Simulation summary

La6GeBi2 in Amm2, No. 38 by mBEEF => density of states within about 0.2 eV of the Fermi energy 1.049 states/eV per atom
L12 YPd3 in Pm-3m, No. 221 by GGA-PBEsol => density of states within about 0.2 eV of the Fermi energy 0.547 states/eV per atom, mean Fermi velocity ⟨vF⟩ 4.194 10⁵ m/s
ZrAl3-type Pd3In in I4/mmm, No. 139, +1% axial strain in the [001] direction by r²SCAN-L (remark: doubtful: the average over energy may be far from the value at the Fermi level itself, and can even change the other way) => density of states within about 0.2 eV of the Fermi energy 0.361 states/eV per atom
Y4IrTe3 in Cmmm, No. 65 by r2SCAN meta-GGA => density of states within about 0.2 eV of the Fermi energy 0.664 states/eV per atom
ZnSbAs in P3m1, No. 156, biaxially strained by -4.5% in the (0001) plane, cell otherwise fixed by r2SCAN meta-GGA => density of states within about 0.2 eV of the Fermi energy 0.318 states/eV per atom, mean Fermi velocity ⟨vF⟩ 10.73 10⁵ m/s, elastic strain energy 48.28 meV/atom, average in-plane stress (tensile positive) -8.609 GPa
RhCo3Ag3Cu in P-4m2, No. 115, biaxial ε∥ = -1.5%, (110) plane by r2SCAN meta-GGA => density of states within about 0.2 eV of the Fermi energy 0.773 states/eV per atom, spin polarisation near the Fermi level -66.86 %, largest atomic spin magnetic moment 2.058 μB
Ti4PbSiN2 in P-6m2, No. 187, using the Ti4SnSiN2 cell parameters by r²SCAN+SOC => density of states within about 0.2 eV of the Fermi energy 0.605 states/eV per atom
SrMgCu4Sn2 in R-3m, No. 166 by OFR2 => density of states within about 0.2 eV of the Fermi energy 0.306 states/eV per atom